First-principles data

| formula | case | method | remark | -1/-2 CTL referenced to the 4H-SiC VBM [eV] |
|---|---|---|---|---|
| Si vacancy near the SiO2/4H-SiC interface, with SiO2 on both polar faces | 0.7 Å into the 4H-SiC from interface 1, the Si face, (0001), of 4H-SiC against SiO2, at a site bonded to 3 C + 1 O | TASK | one site in one model; a metastable level in HSE06; includes a wider rearrangement of the stack; its rebonding leaves an atom further out short of a bond; not converged with the cell's size; a broken-symmetry spin state; the same calculation in HSE06 missed its lab check | 1.66 |